DFT results

PBE gives monoclinic CeYCu$_{2}$Zn$_{2}$P$_{4}$ (Pm) (1/1 superlattice) a theoretical energy gap of 0.00 eV.